InScN2 [P-1, No. 2], neutral Sc monovacancy (site 2 of 2), supercell size: 24 atoms
functional: DFT-r2SCAN
average nearest-neighbor outward relaxation at the defect site: 0.160 Å
maximum displacement of a host atom from its unrelaxed position: 0.165 Å